First-principles data

Sn adatom on a free-standing 1H-TaS2 monolayer with a V_S2 column vacancy (top and bottom S of the same column missing), at the site where it adsorbs by rev-vdW-DF2 => Bader charge of Sn 0.60 e, μ_Sn (Hirshfeld) 0.00 Bohr magnetons, N↑ − N↓ 0 Bohr magnetons, shortest Sn–Ta distance d_min 3.14 Å
single Sn atom on freestanding GaS monolayer with one S vacancy in the top S layer, adsorbed from above by r2SCAN+rVV10 => Bader charge of Sn 0.20 e, μ_Sn (Hirshfeld) 0.76 Bohr magnetons, N↑ − N↓ 2 Bohr magnetons, shortest Sn–Ga distance d_min 2.83 Å
Ag (Fm-3m, No. 225), Sn_Ag at the unstable stacking fault along the 1/6[11-2] slip path on (111) by r2SCAN => Bader charge on Sn at the site closest to the fault plane 0.30 e, shortest interatomic distance from Sn at the site adjacent to the fault plane (closest site) 2.875 Å, Bader charge on Sn in the bulk-like region far from the fault 0.30 e, shortest interatomic distance to Sn at a site far from the fault 2.933 Å, V_rel (far from the fault) 5.8 Å3
SiO2(101) (α-cristobalite, single SiOH: 4.9 nm⁻²), Sn atom (in C6H17N3Sn; bonded to 3 N, and to O of the surface) of the adsorbed product of the step O-Sn(NMe2)3* + H → O-Sn(NMe2)2(NMeCH2)* + H2 (earlier: Sn(NMe2)4 binds at O-H and loses NMe2 as HNMe2), areal coverage of 0.61 per square nanometer by r2SCAN on r2SCAN+rVV10 geometries (remark: the product may have lower forms) => initial-state Bader charge of Sn (no core hole) 2.17 e
Ta2N (P-31m, No. 162), vacancy-mediated Sn diffusion, occupying the Ta lattice site, associated with a missing Ta atom by r2SCAN => QTAIM charge of Sn in the ground-state configuration -0.33 e, m_Sn, lowest-energy state 0.0 Bohr magnetons, relaxation volume in the lowest-energy state 2.8 Å3, shortest Sn-Ta distance in the lowest-energy state 2.68 Å, shortest Sn-N distance in the lowest-energy state 2.83 Å
rutile SnO2, Ga_Sn–H_i, defect charge of 0 by r2SCAN => Bader charge of one Sn atom 3.3 Å from the defect center 2.57 e, average partial charge from Bader analysis of 2 oxygen atoms 3.4 Å away from the defect center -1.30 e, Bader charge of one Sn atom 3.9 Å from the defect center 2.58 e, Bader charge of one O atom 3.9 Å from the defect center -1.29 e
(OH + H)/Si(100)-(2×1) (one pair per dimer, all OH on one side of the row), Sn atom (in C6H19N3Sn; bonded to 3 N, and to Si of the surface) of reacted Sn(NMe2)4 (split into C6H19N3Sn (with H from the slab, on Si) and C2H6N (on Si)), areal coverage of 0.85 per square nanometer by r2SCAN on r2SCAN+rVV10 geometries (remark: other products may be lower) => initial-state Bader charge of Sn (no core hole) 1.48 e, Bader charge on Sn in the core-hole state, including the charge of the hole 1.56 e, core-hole-induced increase in the adsorbate's Bader electron count (overestimates CT) 0.49
one Sn atom on free-standing monolayer 1T-TiS2 with one S vacancy in the upper face, where it lands from above by r2SCAN+rVV10 => Bader charge of Sn 0.59 e, shortest Sn–S distance d_min 2.63 Å, shortest Sn–Ti distance d_min 3.17 Å
AlP (F-43m, No. 216), Sn_Al at the (111) intrinsic stacking fault, defect charge of +1 by r2SCAN (VASP) => Bader charge on Sn at the site closest to the fault plane 1.0 e, minimum Sn–P separation for the site nearest the fault plane 2.503 Å, Sn off-site displacement (site nearest the fault plane) 0.01 Å, Bader charge on Sn in the bulk-like region far from the fault 1.0 e, d_min(Sn–P) far from the fault 2.502 Å, off-center displacement of Sn far from the fault 0.00 Å
gaseous tetraethyltin (SnEt4), Sn atom (bonded to 4 C), gas phase, single molecule by r2SCAN on r2SCAN+rVV10 geometries => initial-state Bader charge of Sn (no core hole) 1.48 e, Bader charge on Sn in the core-hole state, including the charge of the hole 1.54 e
AlN (P63mc), Sn on Al's site at the I1 stacking fault on (0001), charge +1 by r2SCAN => Bader charge on Sn at the site closest to the fault plane 2.04 e, shortest interatomic distance from Sn at the site adjacent to the fault plane (closest site) 2.029 Å, Bader charge on Sn in the bulk-like region far from the fault 2.06 e, shortest interatomic distance to Sn at a site far from the fault 2.029 Å
a-HfO2 (6.7 OH/nm²), Sn atom (in C8H25N4Sn; bonded to 4 N, and to 2 O of the surface) of reacted Sn(NMe2)4 (turned into C8H25N4Sn (with H from the slab, on Hf and O)), areal coverage of 0.84 per square nanometer by r2SCAN on r2SCAN+rVV10 geometries (remark: one small patch, and a learned potential made the glass; other products may be lower) => initial-state Bader charge of Sn (no core hole) 2.30 e, Bader charge on Sn in the core-hole state, including the charge of the hole 2.52 e, core-hole-induced increase in the adsorbate's Bader electron count (overestimates CT) 0.23